First-principles data

Calculations on AgBiSe2 (P-3m1) with r²SCAN yield an electronic dielectric permittivity εel (r2SCAN meta-GGA) of 17.73. Calculations on Ba2SiS4 (barium thiosilicate) (Pnma, no. 62) with r²SCAN yield an electronic dielectric permittivity εel (r2SCAN meta-GGA) of 4.78. Calculations on Ca2CN (C2/m) with r²SCAN yield an electronic dielectric permittivity εel (r2SCAN meta-GGA) of 4.71. With r²SCAN, we obtain for Bi2SeS2 (P-3m1, no. 164) an electronic dielectric permittivity εel (r2SCAN meta-GGA) of 11.33.